Calculated properties

According to r2SCAN fit to orders, LiMnAs (space group P4/nmm) (transition: Néel) has a Curie-Weiss temperature by the fit to orders of -2163 K and a magnon bandwidth by the fit to orders of 224 meV.
According to r2SCAN+U, monoclinic La4Cr4O11 (space group Pm) has a magnetic moment of 0.00 μB per atom.
According to HSEsol, orthorhombic Ba3SiTeS4 (space group Pnma) has a formation energy of -1.86 eV per atom.
According to r2SCAN, monoclinic LiGd2BeAl2 (space group C2/m) has a volume of 19.6 Å³ per atom.
At the r2SCAN+D4 level, monoclinic C2S2Cl4 (space group P21/c) shows a density of 2.16 g/cm³ and an energy above competing phases of 219 meV/atom.
At the r2SCAN level, hexagonal V2Ni3Ge (space group P63/mmc) shows a density of 8.01 g/cm³, an energy above competing phases of 34 meV/atom, a cohesive energy of 4.81 eV/atom and a states at Fermi level of 0.48 per eV per atom.
According to HSE06, AlAsO3 (space group P-31m) has a computed band gap of 5.31 eV.
According to r2SCAN, monoclinic YCu2O4 (space group C2/c) has a largest atomic moment of 0.57 μB, a magnetisation of 0.00 T and a lead of parallel spins over the best other order of -4 meV per magnetic atom.
According to r2SCAN, CdCr2Te4 (space group Fd-3m) has a largest atomic moment of 3.18 μB and a magnetisation of 0.35 T.
According to PBE, monoclinic CuMn2Cl6 (space group C2/m) has a magnetic moment of 0.00 μB per atom.
According to PBE, Si15H4 (space group F-43m) has a formation energy of 0.06 eV per atom.
According to r2SCAN+U, monoclinic CuVF7 (space group P21/m) has a formation energy of -2.43 eV per atom.
According to r2SCAN, rhombohedral Li2HgO2 (space group R-3) has a magnetic moment of 0.00 μB per atom.
At the PBE level, orthorhombic Na5MgSiAs (space group Pmma) shows a density of 2.02 g/cm³, an energy above competing phases of 28 meV/atom, a cohesive energy of 2.02 eV/atom and a states at Fermi level of 0.00 per eV per atom.
According to r2SCAN+rVV10, monoclinic K5Sc3Mo2S10 (space group C2/m) has a formation energy of -1.64 eV per atom.
At the PBEsol level, α-NaAlO2 shows a magnetic moment of 0.00 μB per atom.
At the r2SCAN+rVV10 level, tetragonal SrLaGaO4 (space group I4mm) shows a formation energy of -3.07 eV per atom.
At the r2SCAN+rVV10 level, orthorhombic RbPbBr3 (space group Pnma) shows a density of 5.11 g/cm³, an energy above competing phases of 2 meV/atom and a cohesive energy of 3.13 eV/atom.
According to r2SCAN+rVV10, cubic Pa3Ir3Sb4 (space group I-43d) has a volume of 22.2 Å³ per atom.
According to HSE06, tetragonal Ca3LaSbTe3 (space group P4/mmm) has a computed band gap of 0.49 eV.
At the r2SCAN level, tetragonal Mn2PtAl (space group I4/mmm) shows a volume of 14.7 Å³ per atom.
At the r2SCAN level, PaHfRh2 (space group Fm-3m) shows a magnetic moment of 0.21 μB per atom.
At the r2SCAN+rVV10 level, tetragonal RbSrCl3 (space group I4/mcm) shows a density of 2.80 g/cm³, an energy above competing phases of 50 meV/atom and a cohesive energy of 3.98 eV/atom.
According to HSE06, rhombohedral KNaSr3Sn2 (space group R3m) has a computed band gap of 0.81 eV.
According to r2SCAN+U, orthorhombic BeMnF4 (space group Cmcm) has a volume of 11.9 Å³ per atom.
According to PBE, trigonal CaGa2Al2As4 (space group P-3m1) has a magnetic moment of 0.00 μB per atom.
According to r2SCAN, tetragonal GdOs2Si2 (space group I4/mmm) has a volume of 16.9 Å³ per atom.
At the r2SCAN level, BaIrSb (space group I41md) (no spin) shows a density of 8.75 g/cm³, a cohesive energy of 4.56 eV/atom and a states at Fermi level of 0.441 per eV per atom.
According to BEEF-vdW against the same mixture, tetragonal LiLaSiO4 (space group I-4) (compare: mixture) has an energy in BEEF-vdW above the mixture of its competing phases of 46 meV per atom.
According to r2SCAN, FeNiAs (space group P4/nmm) has a magnetic moment of 0.00 μB per atom.
At the r2SCAN+rVV10 level, Tl4ICl3 (space group Pm) shows a density of 6.82 g/cm³, an energy above competing phases of 33 meV/atom and a cohesive energy of 2.91 eV/atom.
According to PBEsol, rhombohedral LiSr2Rh3 (space group R-3m) has a density of 7.21 g/cm³ and a states at Fermi level of 0.90 per eV per atom.